First-principles data

cubic In2O3, C replacing O, net charge +4, off-centre C in the optimised geometry, akin to an interstitial with an adjacent vacancy | HSE06 (remark: rough, as an atom is too loosely held to be harmonic) | C–O stretching force constant for the nearest O among the neighbors of C and of its initial site: 45.0 eV/Å² | longitudinal force constant between C and the 2nd nearest of the O atoms neighboring it or its starting site: 38.1 eV/Å² | C–In stretching force constant for the nearest In among the neighbors of C and of its initial site: 8.8 eV/Å² | longitudinal force constant between C and the 2nd nearest of the In atoms neighboring it or its starting site: 4.8 eV/Å² | k_stretch(C–In) for the 3rd closest In to C among those adjacent to it or to its initial site: 3.4 eV/Å² | longitudinal spring constant between carbon and its 4th nearest indium atom among the neighbors of its relaxed and initial positions: 0.0 eV/Å²
monoclinic Ga2O3, C replacing O, three-coordinate oxygen site adjoining two Ga-centered tetrahedra, defect charge +4, carbon displaced on relaxation, akin to a vacancy-interstitial complex | r²SCAN (remark: rough, as a distortion around the defect is nearly unstable) | C–O stretching force constant for the nearest O among the neighbors of C and of its initial site: 50.5 eV/Å² | longitudinal force constant between C and the 2nd nearest of the O atoms neighboring it or its starting site: 20.4 eV/Å² | C–Ga stretching force constant for the nearest Ga among the neighbors of C and of its initial site: 8.3 eV/Å² | longitudinal force constant between C and the 2nd nearest of the Ga atoms neighboring it or its starting site: 3.7 eV/Å² | k_stretch(C–Ga) for the 3rd closest Ga to C among those adjacent to it or to its initial site: 0.3 eV/Å²